Computed values

When SnPtTa₄S₁₂ in P-1 is calculated with rev-vdW-DF2, the cell volume per atom is 19.8 Å³/atom.
We ran PBEsol on Al₂B₂P₃As (11-20) in P3m1 (film thickness 7.0 Å) and found that its ionisation energy is 5.32 eV.
When a (100) film of SrPdZnSn2 (about 9 Å thick (on the ordered crystal's own axes), with Au for the outermost Pd) is calculated with LDA, the N(E) within ~0.2 eV of E_F is 0.464 states/eV per atom.
We ran LDA on W₂HfTiSi₂Ge₆ in C2 and found that its N(E) within ~0.4 eV of E_F is 0.367 states/eV per atom.
We ran HSE06 on Ta(Nb) in NiNbP₂ in P6₃/mmc (1 of 8 replaced) and found that its energy of substitution is 0.24 eV.
When Hf₃N in P6₃22 is calculated with PBEsol, the cell volume per atom is 16.9 Å³/atom.
We ran PBEsol on the (10-10) surface of BaCa3Pd in P63/mmc (21.1 Å film) and found that its specific surface energy is 0.41 J/m2.
We ran r2SCAN+rVV10 on neutral Sb(Ga) (5-fold site) in Sr₂Pt₄Ga₃Sb in P-4m2 (relative to the pure elements, supercell of 30 atoms) (remark: doubtful: it includes the strain energy of another functional's geometry) and found that its formation enthalpy is 0.19 eV.
We ran r2SCAN+rVV10 on NaAg₃ZrS₄ in P-43m and found that its formation energy from the elements is -0.90 eV per atom.
We ran PBEsol on Y(Lu) in SrLuCuSe₃ in Cmcm (1 of 6 replaced) and found that its calculated largest energy gap near the Fermi level is 0.923 eV and its calculated highest occupied to lowest unoccupied eigenvalue gap is 0.923 eV.
We ran r²SCAN on the (010) surface of Tl2HfSe3 in P21/m (5.9 Å film) and found that its ionisation energy is 5.52 eV.
When S(As) (site 2 of 6) in In₆GaPAs₆ in Cm (1 of 18 replaced) is calculated with LDA (remark: doubtful: it includes the strain energy of another functional's geometry), the energy of substitution is -0.43 eV.